Simulation summary

Compound; Case; Method; Remark; IE shift vs. bare film (from bulk Ev, avg. of both faces) [eV]
a free-standing (101) film of 8 cation layers cut from polar orthorhombic (Pca21) Hf0.5Zr0.5O2; polar axis c, Hf and Zr in alternate planes, with 1 H2O taken up on each face per 37 Å² cell; one-shot HSE06 on r²SCAN+rVV10 orbitals and geometries; "not checked against measurements; it may have no barrier to the lower form; sensitive to the arrangement of H; only metastable"; 0.27
free-standing (111) slab of monoclinic (P21/c) HfO2 with 2 cation layers; with 4 H2O taken up on each face per 49 Å² cell; one-shot HSE06 on r²SCAN+rVV10 orbitals and geometries; "not checked against measurements; sensitive to the arrangement of H"; -0.95
slab model of the orthorhombic Pca21 ZrO2 (111) surface (free-standing, 5 cation layers); polar axis c, with 2 H2O taken up on each face and 1 × (H⁺ taken off on the positive face and H⁺ added on the negative face) per 46 Å² cell; one-shot HSE06 on r²SCAN+rVV10 orbitals and geometries; "not checked against measurements; sensitive to the arrangement of H"; -1.11